Computed values

We ran PBEsol on Si: the Si(001) surface with 1 Cl, 1 P and 4 H added, structure 935fc3 and found that its energy relative to the starting structure is -3.80 eV.